{"compound": "Mo1 N2 W1", "space_group": "P3m1", "system": "uniaxially strained by +0.75% along [0001]", "method": "GGA-PBE", "near-Fermi-level density of states (DOS, window half-width ≈ 0.2 eV) [states/eV per atom]": 0.674, "elastic strain energy [meV per atom]": 0.850, "stress along the uniaxial loading direction (positive for tension) [GPa]": 3.195}